Calculated properties

compound, symmetry, system, functional, remark, heat of solution from its element [eV]
Cu2ZnGeTe4, I-42m, dilute La solute, r²SCAN+rVV10, it replaces Ge; with a chemical potential of -0.14 eV for the replaced atom, -2.64
Cu₂HgSnTe₄, "I4̄2m, tetragonal", Ru as a dilute alloying solute, r²SCAN+rVV10, it replaces Sn; with a chemical potential of -0.5 eV for the replaced atom, 0.93